Calculated properties

## CdZn3S3Se in P3m1
vdW-DF results
B0: 48 GPa

## Al₃AsSb₂ in I-4m2, No. 119
DFT (PBEsol) results
B0: 59 GPa

## zinc monoselenide in P6₃mc, No. 186, in the ZnS lattice
DFT-LDA results
B0: 132 GPa
experiment: unstrained ZnSe (F-43m): bulk modulus = 59 GPa (polycrystal, 298 K)

## GaAlP₂ in P-4m2, No. 115
optB88-vdW results
B0: 80 GPa

## TiTaW₂Mo₄ in P4/mmm, No. 123
DFT-LDA results
B0: 278 GPa

## HfMoSi4 in F222
MACE-MPA-0 (machine-learned potential) results
B0: 186 GPa

## α-caesium chloride in Pm-3m, No. 221
r²SCAN+D3(BJ) results
B0: 20 GPa
experiment: bulk modulus = 18.27 GPa (CsCl structure, 298 K, from single-crystal elastic constants)

## Al₂TaNbO₈ in Imm2, No. 44
PET-OMat-S (machine-learned potential) results
B0: 206 GPa

## Li₂TaNbO₆ in R-3, No. 148
SevenNet-l3i5 (machine-learned potential) results
B0: 138 GPa

## La₂MnCoSi₂ in P-4m2, No. 115
SevenNet-0 (machine-learned potential) results
B0: 66 GPa

## Hf5TiN6 in C2/m
MACE-MPA-0 (machine-learned potential) results
B0: 277 GPa

## ε-tungsten hemicarbide
DFT (PBEsol) results
B0: 358 GPa

## HfPtSi in F-43m, No. 216
DFT (PBE) results
B0: 161 GPa

## PbCdSSe in R3m, No. 160
PET-OMAD-S (machine-learned potential) results
B0: 63 GPa

## 3C-carborundum in F-43m, No. 216
DFT (PBE) results
B0: 214 GPa
experiment: bulk modulus = 225 GPa (cubic)

## Ba₃Ru₂O₇ in I4/mmm, No. 139
SevenNet-0 (machine-learned potential) results
B0: 98 GPa